compound; method; modulus of the molybdenum nuclear quadrupole coupling e²Qq/h [MHz]; highest zero-field quadrupole resonance frequency of the Mo nuclei [MHz]
InMo6S8 Chevrel phase; r2SCAN; 1.13; 0.322